Simulation summary

At the DFT (r2SCAN) level, the point defect V_Sc× in Sc₄Os₇Ge₆ (Im3̄m) (34-atom cell) shows an electronic DOS in a window of about ±0.4 eV centered on the Fermi energy of 0.714 states/eV per atom.
At the DFT (r2SCAN) level, WCoPt₂ (Cmcm) shows a total magnetic moment per atom of 0.49 μ_B/atom.